{"compound": "orthorhombic PtNiSi2 (platinum nickel silicide)", "space_group": "Pmc2_1, #26", "system": "+1% uniaxial strain along [010]", "method": "PBE", "DOS at the Fermi level [states/eV per atom]": 0.266, "strain energy [meV per atom]": 0.737, "σ_uniaxial (tensile > 0) [GPa]": 1.616}
{"compound": "monoclinic Sn2GeSiO8", "space_group": "C2, #5", "method": "rSCAN", "remark": "doubtful: it includes the strain energy of another functional's geometry", "formation energy from the elements [eV atom⁻¹]": -1.94}
{"compound": "trigonal FeIr3Ni2Si3 (iron iridium nickel silicide)", "space_group": "P3m1, #156", "method": "PBEsol", "formation energy from the elements [eV atom⁻¹]": -0.27}
{"compound": "trigonal Al3As2Sb", "space_group": "P3m1, #156", "method": "vdW-DF-cx", "computed direct band gap [eV]": 0.728}